DFT results

Calculations on a neutral missing Sn atom (V(Sn)) in potassium cobalt tin oxide (K2CoSnO4) in I-4, No. 82 (32-atom cell) with DFT-PBEsol (remark: doubtful: two programs disagree under PBEsol) yield a N(E) within ~0.4 eV of EF of 0.314 states/eV per atom and an electron spin polarization in an energy window around EF of -76.16 %.

With BEEF-vdW, we obtain for a neutral Al-on-La antisite in La3RhAl3Ge2 in P31m (27-atom cell) a N(E) within ~0.4 eV of EF of 0.473 states/eV per atom.

With DFT-PBEsol, we obtain for Zr incorporated on the vanadium sublattice (Zr(V)) (site 1 of 2) in tantalum niobium vanadium carbide (Ta3NbV2C6) in P4mm, No. 99 (1 in 8) a N(E) within ~0.4 eV of EF of 0.396 states/eV per atom.

Calculations on Sn incorporated on the Al sublattice (Sn(Al)) (12-fold site) in G-phase Ti6Ni7Al16 (1 in 16) with DFT-HSE06 yield a N(E) within ~0.4 eV of EF of 0.265 states/eV per atom.

With r²SCAN+rVV10, we obtain for Mo2BC in Cmcm a N(E) within ~0.4 eV of EF of 0.363 states/eV per atom.

Calculations on a neutral missing Ti atom (V(Ti)) in Hf-Ti-Mo-Co compound HfTiMoCo in F-43m, No. 216 (32-atom cell) with DFT-PBEsol yield a N(E) within ~0.4 eV of EF of 1.072 states/eV per atom, an electron spin polarization in an energy window around EF of -2.31 %, a cell spin magnetic moment of 0.815 Bohr magnetons and a highest spin moment of any atom of 0.076 Bohr magnetons.

Calculations on a neutral In vacancy (site 1 of 2) in In2AlBSb4 in P1 (32-atom cell) with HISS yield a N(E) within ~0.4 eV of EF of 0.178 states/eV per atom.

Calculations on Sn incorporated on the Si sublattice (Sn(Si)) in monoclinic Pt3Si (1 in 8) with r²SCAN+SOC yield a N(E) within ~0.4 eV of EF of 0.310 states/eV per atom.

Calculations on neutral Ru on the Pt site (Ru(Pt)) in Ru-Pt compound RuPt2 in I4/mmm, No. 139 (27-atom cell) with HISS yield a N(E) within ~0.4 eV of EF of 0.766 states/eV per atom.

Calculations on a neutral missing Ni atom (V(Ni)) in Ir-Ni compound Ir2Ni in Pnma, No. 62 (24-atom cell) with rev-vdW-DF2 yield a N(E) within ~0.4 eV of EF of 1.342 states/eV per atom.

With optB88-vdW, we obtain for Sb incorporated on the Bi sublattice (Sb(Bi)) in Pd-Cu-Bi compound Pd9CuBi2 in P4/mmm, No. 123 (1 in 4) a N(E) within ~0.4 eV of EF of 0.672 states/eV per atom.

Calculations on the Y-Ni-Sn compound YNiSn in P31m, No. 157 with DFT-r2SCAN yield a N(E) within ~0.4 eV of EF of 0.414 states/eV per atom.

With HSE12s, we obtain for Fe5Ni3B4 in Amm2 a N(E) within ~0.4 eV of EF of 0.251 states/eV per atom, an electron spin polarization in an energy window around EF of -18.27 % and a highest spin moment of any atom of 3.267 Bohr magnetons.

With DFT-PBEsol, we obtain for Nb substituting for Cr in CoCrO4 in C2/c (1 in 6) (remark: doubtful: the cell isn't fully relaxed) a N(E) within ~0.4 eV of EF of 0.470 states/eV per atom, an electron spin polarization in an energy window around EF of 18.01 %, a cell spin magnetic moment of 2.843 Bohr magnetons and a highest spin moment of any atom of 0.537 Bohr magnetons.

Calculations on a neutral Ca vacancy (next to 8 Ca and 6 Sr) in Sr3Ca4 in I4/mmm (35-atom cell) with DFT-PBEsol yield a N(E) within ~0.4 eV of EF of 1.384 states/eV per atom.

Calculations on scandium iridium oxide (ScIrO4) in P21/c, No. 14 with DFT-HSE06 yield a N(E) within ~0.4 eV of EF of 0.303 states/eV per atom.

Calculations on P substituting for C (site 2 of 4) in Ta3Nb4C7 in R-3m (14.3% P) with DFT-HSE06 yield a N(E) within ~0.4 eV of EF of 0.301 states/eV per atom.

With rMS-RPBEl, we obtain for a neutral missing Ba atom (V(Ba)) in Ba-Pt-Au compound BaPt2Au3 in P6/mmm, No. 191 (36-atom cell) a N(E) within ~0.4 eV of EF of 0.497 states/eV per atom.

With DFT-PBEsol, we obtain for a neutral Ag vacancy in AgCuIn2Bi2 in F222 (36-atom cell) a N(E) within ~0.4 eV of EF of 0.399 states/eV per atom.

With DFT (LDA), we obtain for the Hf-In compound Hf3In4 in P4/mbm, No. 127 a N(E) within ~0.4 eV of EF of 0.692 states/eV per atom.

Calculations on In substituting for Al (next to 6 Al, 3 Co, 2 Ni and 3 Rh) in RhCoNiAl3 in P3m1 (11.1% In) with DFT-HSE06 yield a N(E) within ~0.4 eV of EF of 0.214 states/eV per atom, an electron spin polarization in an energy window around EF of 23.26 %, a cell spin magnetic moment of 5.582 Bohr magnetons and a highest spin moment of any atom of 1.628 Bohr magnetons.

With DFT-PBEsol, we obtain for a neutral missing P atom (V(P)) (site 1 of 6) in Ga2B5P6Sb in R3m, No. 160 (42-atom cell) (remark: doubtful: a label or description may not fit the structure that was computed) a N(E) within ~0.4 eV of EF of 0.148 states/eV per atom.

With MS1, we obtain for Ni substituting for Au in CaAu2Al in P63/mmc (25% Ni) a N(E) within ~0.4 eV of EF of 0.469 states/eV per atom.

With DFT-r2SCAN, we obtain for AlB2-type YSi2 a N(E) within ~0.4 eV of EF of 0.506 states/eV per atom.